First-principles data

crystal & functional & remark & result \\
\hline
non-crystalline Si$_{19.9}$Ta$_{9}$Sc$_{7.2}$O$_{45.4}$N$_{18.5}$ & a learned potential & - & mass density ρ$_{m}$ 4.326 g/cm³; number density n 74.414 atoms/nm³; average coordination number of the cations 4.638 \\
non-crystalline Hf$_{30.5}$Al$_{5.4}$O$_{54.5}$N$_{9.6}$ & r2SCAN+rVV10 & a learned potential made the glass & material density 8.939 g/cm³; elastic modulus (E) 154.559 GPa; average coordination number of the cations 5.940; average distance between bonded atoms 2.079 Å; ΔE$_{form}$ -3.325 eV/atom \\
non-crystalline Al-La-Hf-O (cation ratio Al:La:Hf = 46:36:18) & r2SCAN+rVV10 & a learned potential made the glass & material density 5.62 g/cm³ \\
non-crystalline Al-Hf-O (cation ratio Al:Hf = 54:46) & r2SCAN+rVV10 & a learned potential made the glass & material density 6.616 g/cm³; elastic modulus (E) 156.749 GPa; average coordination number of the cations 5.541; average distance between bonded atoms 1.976 Å; ΔE$_{form}$ -3.469 eV/atom \\
amorphous iron-titanium-boron (72 at.% Fe, 9 at.% Ti and 19 at.% B) & DFT-r2SCAN & a learned potential made the glass & material density 7.02 g/cm³ \\
non-crystalline Hf-Al-La-O (cation ratio Hf:Al:La = 70:25:5) & r2SCAN+rVV10 & a learned potential made the glass & material density 8.045 g/cm³; elastic modulus (E) 144.196 GPa; average coordination number of the cations 5.957; average distance between bonded atoms 2.068 Å; ΔE$_{form}$ -3.616 eV/atom \\
non-crystalline Zr-Ti-Bi-O (cation ratio Zr:Ti:Bi = 65:22:13) & r2SCAN+rVV10 & a learned potential made the glass & material density 5.70 g/cm³ \\
non-crystalline Mg-Si-Ta-O (cation ratio Mg:Si:Ta = 48:37:15) & a learned potential & - & mass density ρ$_{m}$ 3.751 g/cm³; number density n 78.457 atoms/nm³; average coordination number of the cations 4.679 \\
non-crystalline germanium-antimony-selenium (25 at.% Ge, 16 at.% Sb and 59 at.% Se) & r2SCAN+rVV10 & a learned potential made the glass & material density 4.74 g/cm³ \\
non-crystalline germanium-arsenic-selenium (27 at.% Ge, 39 at.% As and 34 at.% Se) & r2SCAN+rVV10 & a learned potential made the glass & material density 4.699 g/cm³; elastic modulus (E) 29.125 GPa; average CN 2.923; average distance between bonded atoms 2.450 Å; ΔE$_{form}$ -0.035 eV/atom \\
non-crystalline arsenic-selenium-sulfur (45 at.% As, 35 at.% Se and 20 at.% S) & r2SCAN+rVV10 & a learned potential made the glass & material density 4.02 g/cm³ \\
non-crystalline Ta-Nb-Y-O (cation ratio Ta:Nb:Y = 60:30:10) & r2SCAN+rVV10 & a learned potential made the glass & material density 6.28 g/cm³ \\
non-crystalline Si$_{35.8}$Sr$_{2.3}$O$_{37.7}$N$_{24.1}$ & r2SCAN+rVV10 & a learned potential made the glass & material density 2.765 g/cm³; elastic modulus (E) 124.624 GPa; average coordination number of the cations 4.180; average distance between bonded atoms 1.783 Å; ΔE$_{form}$ -2.151 eV/atom \\
non-crystalline IZO (Zn:In = 59:41) & r2SCAN+rVV10 & a learned potential made the glass & material density 6.16 g/cm³ \\
amorphous cobalt-tantalum-boron (69 at.% Co, 19 at.% Ta and 12 at.% B) & DFT-r2SCAN & a learned potential made the glass & material density 11.051 g/cm³; average CN 12.115; average distance between bonded atoms 2.536 Å; ΔE$_{form}$ 0.003 eV/atom \\
non-crystalline germanium-antimony-selenium-sulfur (48 at.% Ge, 9 at.% Sb, 31 at.% Se and 12 at.% S) & r2SCAN+rVV10 & a learned potential made the glass & material density 4.721 g/cm³; elastic modulus (E) 35.198 GPa; average CN 3.090; average distance between bonded atoms 2.484 Å; ΔE$_{form}$ -0.086 eV/atom \\
non-crystalline Hf-Ti-La-Nb-O (cation ratio Hf:Ti:La:Nb = 62:20:10:8) & r2SCAN+rVV10 & a learned potential made the glass & material density 7.640 g/cm³; elastic modulus (E) 128.599 GPa; average coordination number of the cations 6.318; average distance between bonded atoms 2.116 Å; ΔE$_{form}$ -3.582 eV/atom \\
a-W$_{7}$C$_{3}$ & DFT-r2SCAN & a learned potential made the glass & material density 16.6 g/cm³ \\
amorphous molybdenum-zinc-aluminum-boron (44 at.% Mo, 18 at.% Zn, 12 at.% Al and 26 at.% B) & DFT-r2SCAN & a learned potential made the glass & material density 7.67 g/cm³ \\
amorphous Ta95W5 oxide & r2SCAN+rVV10 & a learned potential made the glass & material density 7.546 g/cm³; elastic modulus (E) 98.853 GPa; average coordination number of the cations 5.684; average distance between bonded atoms 1.953 Å; ΔE$_{form}$ -2.987 eV/atom \\
amorphous Sn45In42Zn13 oxide & r2SCAN+rVV10 & a learned potential made the glass & material density 6.69 g/cm³ \\
non-crystalline Si-P-Ca-O (cation ratio Si:P:Ca = 71:18:11) & r2SCAN+rVV10 & a learned potential made the glass & material density 2.39 g/cm³ \\
amorphous Ni70Si30 & DFT-r2SCAN & a learned potential made the glass & material density 7.54 g/cm³ \\
non-crystalline Ta-Al-Hf-O (cation ratio Ta:Al:Hf = 36:35:29) & r2SCAN+rVV10 & a learned potential made the glass & material density 6.97 g/cm³ \\